DFT results

Q: What does HSE06 give for Ca on Ga's site next to a vacancy of O in beta-Ga2O3 (C2/m) (charge 0, spin 1/2, on the O site with 3 Ga at a mean 1.91 Å and the Ga site with 6 O at a mean 2.00 Å, about C1 symmetry, nucleus: O with 3 Ga at 1.85 to 1.97 Å, 1.85 Å from the atom with the most spin) (remark: this charge is never the stable one)?
A: The ¹⁷O hyperfine coupling (Axx + Ayy + Azz)/3 is -59.8 MHz, the ¹⁷O anisotropic HFCC A_aniso (A∥ = A_iso + 2A_aniso) is -11.2 MHz, the ¹⁷O CQ is 6.56 MHz, the ηQ is 0.11, the local spin population from Voronoi analysis is 0.070 electrons and the site-projected net spin of s character (PAW sphere) is 0.007 electrons.

Q: What does r²SCAN give for Ia-3 In₂O₃ with 9.5×10²⁰ Se atoms/cm³ occupying 2.08% of the O positions (neutral dopants arranged periodically, fixed undoped r2SCAN cell, without spin-orbit interaction) (remark: not checked against measurements)?
A: The doping-induced shift of the lowest VBM-derived level is -0.068 eV, the spectral weight of the lowest VBM-derived level is 24 %, the energy of the second-lowest VBM-derived level in the doped crystal relative to the undoped VBM is 0.004 eV and the Bloch spectral weight of the second level of the split VBM in order of increasing energy is 62 %.

Task: estimate the r2SCAN+rVV10 result for antipolar orthorhombic (Pbca) Hf0.5Zr0.5O2 with Ga on 12.5% of the cation sites and compensating vacancies on 3.12% of the O sites (clamped to the polar phase's (001) plane at +2% biaxial strain, in its own lowest orientation, one quasi-random Hf14Zr14Ga4O62 cell) (remark: not checked against measurements; the polar phase is strongly distorted).
Answer: energy difference from the polar Pca2_1 film, E − E_film(Pca2_1) 30.1 meV per formula unit

Task: estimate the r2SCAN on r2SCAN+rVV10 geometries result for the reaction B-N + HCl → B-Cl + H-N of one molecule with one B-N bond in amorphous sp²-bonded BN (at one 1.47 Å bond picked as typical, with the attacked B bonded to 3 N, and the leaving N to 3 B at angles of 110° and 122° to the bond) (remark: the same calculation in r2SCAN+rVV10 missed its lab check on reaction energies; the glass is a bond-switching model; the molecule splits at another bond first).
Answer: reaction energy ΔE referenced to the isolated molecule and the bare glass, negative if favorable 0.22 eV

Task: estimate the r2SCAN ΔSCF on r2SCAN+rVV10 geometries result for a Ti atom (in C6H18N3Ti; bonded to 3 N, and to 2 O of the surface) of the adsorbed product of the step O-H* + Ti(NMe2)4 → O-Ti(NMe2)3* + HNMe2 on surface-hydroxylated m-ZrO₂(-111) (4.5 OH_br/nm²) (adsorption density 0.75 nm⁻²) (remark: not checked against measurements; the product may have lower forms; less sure for a transition metal in a compound).
Answer: core-level Ti 2p3/2 binding-energy shift (relative to Ti bonded to 4 N in gaseous Ti(NMe2)4) 0.23 eV, initial-state part of the Ti 2p3/2 shift (relative to Ti bonded to 4 N in gaseous Ti(NMe2)4) 1.15 eV and final-state (screening) part of the Ti 2p3/2 shift (relative to Ti bonded to 4 N in gaseous Ti(NMe2)4) -0.92 eV

Q: What does HSE06 give for yttrium at the zirconium position in HfZrO₄ (Pc) (polar orthorhombic phase, Hf and Zr in alternate (001) planes, charge +1, spin 1, about C1 symmetry, nucleus: O with 2 Hf at 2.11 to 2.15 Å, 1 O at 2.34 Å and 1 Y at 2.39 Å, 2.95 Å from the atom with the most spin) (remark: a lower, rearranged state exists)?
A: The principal component of A(¹⁷O) with the smallest absolute value is 21.9 MHz, the oxygen-17 hyperfine interaction tensor eigenvalue with the middle absolute value is 22.8 MHz, the ¹⁷O HFC principal value Aii (greatest in magnitude) is -123 MHz and the core-polarisation term of the isotropic ¹⁷O HFCC is 41.4 MHz.

Task: estimate the r²SCAN result for the 13 non-hydroxyl O atoms (those within 4 Å of the defect) at interstitial H (charge +1; as a hydroxyl; nearest metals Zn at 2.4 Å, Zn at 2.5 Å, In at 2.7 Å, In at 2.7 Å and Zn at 3.0 Å) in a-InZnO (In:Zn = 1:2) (remark: not checked against measurements; a learned potential made the glass; without the cell's charged background, about 0.2 eV higher per unit of positive charge).
Answer: mean initial-state ΔEB(O 1s) relative to the same atoms with no defect 0.04 eV

Task: estimate the PBEsol ΔSCF on HSE06 geometries result for an O atom (bonded to 2 Si at 1.65 to 1.66 Å with an angle of 139°; 2.6 Å from the defect's centre; 2.9 Å into the amorphous SiO2 from the Si0.5Ge0.5/SiO2 interface at the channel's upper face) at an O vacancy (charge 0; 2.3 Å into the amorphous SiO2 from the Si0.5Ge0.5/SiO2 interface at the channel's upper face) in a stack of Si₀.₅Ge₀.₅(001) channel strained to Si with HfO₂/SiO₂ as gate dielectric (remark: atoms' shifts narrowly missed their lab check; one small model of the interface; the alloy is an ordered stand-in).
Answer: O 1s BE shift vs. the same atom without the defect -0.39 eV, O 1s initial-state shift referenced to the same atom without the defect -0.08 eV and final-state contribution to the O 1s core-level shift relative to the same atom without the defect -0.31 eV

Q: What does r²SCAN give for an O atom (bonded to 2 Ga and 1 Zn; 3.23 Å from the defect) at an O vacancy (charge +2; the missing O was bonded to 2 Ga and 1 Zn; nearest metals Ga at 2.3 Å, Zn at 2.4 Å, Ga at 2.6 Å, Ga at 3.5 Å and Ga at 3.6 Å) in amorphous In-Ga-Zn oxide (In:Ga:Zn = 1:4:1) (remark: such values missed their lab check; a learned potential made the glass)?
A: The electric quadrupole coupling constant C_Q of the O-17 nucleus is 5.82 MHz and the asymmetry parameter η of the electric field gradient tensor is 0.83.

Q: What does r2SCAN+rVV10 give for the reaction Sn* + 4 F* + 2 Hacnac(g) → Sn vacancy + SnF2(acnac)2(g) + 2 HF(g) (acnac = 4-iminopent-2-en-2-olate) at a top Sn atom (originally bonded to 6 F) on SnF₄ (001) surface (simulation cell with a 1.65 nm² cross-section parallel to the surface) (remark: this method missed its lab check on which materials etch)?
A: The ΔE_overall per atom removed is 3.46 eV.

Q: What does rev-vdW-DF2 give for the adsorbed-state dissociation Co(CH₃N(CH₃)CH₂CHN(CH₃)CH₃)Cl₂* → CoCl₂* + CH₃N(CH₃)CH₂CHN(CH₃)CH₃* on CoSi₂(110) terminated by both Co and Si (remark: the barrier may be too low, as DFT didn't follow the whole path)?
A: The dTS(Co-N), breaking bond is 2.81 Å, the imaginary frequency of the transition state (magnitude, rigid slab) is 77 cm⁻¹, the net atomic Bader charges summed over the adsorbate in the transition state is -0.74 e and the zero-point energy correction to the forward activation energy is -0.05 eV.

Q: What does RPBE ΔSCF on r2SCAN+rVV10 geometries give for a Cl atom (bonded to In, and to Ir of the surface; one of 2 alike) of intact adsorbed InCl3 on Ir(111)-(2×2) with 0.25 ML of O in fcc sites (adsorption density 0.98 nm⁻²) (remark: not checked against measurements; partly dissociated, with a bond stretched by over 18%)?
A: The BE(Cl 2p3/2) + Φ(adsorbate-free surface) − BE(Cl 2p3/2, Cl bonded to In in InCl₃ gas) is -2.81 eV.